Computed values

1. trigonal Co₃NiCu₈ (space group P3̄m1, trigonal): OFR2 (remark: doubtful: it includes the strain energy of another functional's geometry) ΔH_mix relative to NiCu₂ (P3̄m1) and CoCu₂ (P3̄m1) 9.638 meV/atom